Calculated properties

dried amorphous SiO2, with strained, exposed Si and 1.4 free OH per nm², C atom (bonded to 3 H and Al; C-Al 1.95 Å) of intact adsorbed AlMe2(OiPr), coverage 0.69 per nm² | r2SCAN ΔSCF on r2SCAN+rVV10 geometries (remark: not checked against measurements; one small patch, and a learned potential made the glass; the surface is metastable, as it has a lower form; at best metastable, as a reacted form is lower) | core-level C 1s binding-energy shift (relative to C bonded to 3 H and Al in gaseous AlMe2(OiPr), 1.95 Å from its heavy neighbour): -0.04 eV | initial-state part of the C 1s shift (relative to C bonded to 3 H and Al in gaseous AlMe2(OiPr), 1.95 Å from its heavy neighbour): 0.57 eV | final-state (screening) part of the C 1s shift (relative to C bonded to 3 H and Al in gaseous AlMe2(OiPr), 1.95 Å from its heavy neighbour): -0.61 eV
amorphous HfO2 with 6.7 OH groups/nm², C atom (in a molecule with no bond to the surface; bonded to H, 2 C and Ru; one of 8 alike) of intact adsorbed Ru(EtCp)2, coverage 0.84 per nm² | PBEsol ΔSCF on r2SCAN+rVV10 geometries (remark: not checked against measurements; one small patch, and a learned potential made the glass) | core-level C 1s binding-energy shift (relative to C bonded to H, 2 C and Ru in gaseous Ru(EtCp)2, a mean over 8 such atoms): -0.73 eV
β-Si3N4(10-10) surface with 4.5 NH2 and 4.5 NH groups per nm², C atom (bonded to 3 H and Al; C-Al 1.98 Å) of intact adsorbed AlMe3, coverage 0.76 per nm² | PBEsol ΔSCF on r2SCAN+rVV10 geometries (remark: not checked against measurements) | C 1s binding energy shift relative to C bonded to 3 H and Al in gas-phase trimethylaluminum: -2.16 eV
(0001) face of ruthenium with 25% of its hcp hollows filled by oxygen in a 2×2 superstructure, C atom (bonded to H and 2 C, and to Ru of the surface; one of 2 alike) of intact adsorbed NiCp2, coverage 0.99 per nm² | RPBE ΔSCF on r2SCAN+rVV10 geometries (remark: not checked against measurements; partly dissociated, with a bond stretched by over 18%) | C 1s BE shift from C with 4 bonded H neighbors in CH4 vapor (WF of the adsorbate-free surface added): -2.44 eV